Computed values

r²SCAN+rVV10//rev-vdW-DF2 run on the reaction MoCl4* + H* → MoCl3* + HCl* on Si-terminated Mo3Si(110) (remark: this method puts whole depositions too far uphill) finished: ΔE_rxn (species adsorbed separately) = 0.44 eV
DFT (r2SCAN) run on amorphous In-Ga-Zn-O (In:Ga:Zn = 2:3:1), O atom (bonded to 2 In and 2 Zn; 3.18 Å from the defect) at interstitial H (charge -1; as H on metal; nearest metals In at 1.8 Å, Ga at 1.8 Å, Zn at 2.8 Å, Ga at 3.0 Å and In at 3.1 Å) (remark: such values missed their lab check; a learned potential made the glass; usually not the lowest form at this charge) finished: C_Q(¹⁷O) = 2.55 MHz, quadrupolar asymmetry parameter ηQ = 0.69